Cd2F6Hg (Immm, No. 71), +2% biaxial strain in the (100) plane by LDA → me* 0.34 m_e
HfS4Zr (P-3m1, No. 164), -2.4% uniaxial strain along [1-100] by LDA (VWN) → me* 0.46 m_e